Calculated properties

formula & symmetry & functional & result \\
\hline
orthorhombic CoFrPO$_4$ & Pna2$_1$, #33 & r2SCAN+U & size of the spin moment per cobalt atom with spin-orbit interaction included 2.51 μB \\
schafarzikite-type NiSb$_2$O$_4$ & - & r2SCAN+U & size of the spin moment per nickel atom with spin-orbit interaction included 1.70 μB \\
orthorhombic IrFe$_5$Ti$_6$ & Cmmm, #65 & r²SCAN & size of the spin moment per titanium atom with spin-orbit interaction included 0.62 μB; total spin magnetic moment with spin-orbit coupling 1.51 μB per formula unit \\
Rb2Np2S5 & Cmce & r2SCAN+rVV10 & size of the spin moment per neptunium atom with spin-orbit interaction included 2.79 μB; total spin magnetic moment with spin-orbit coupling 5.74 μB per formula unit \\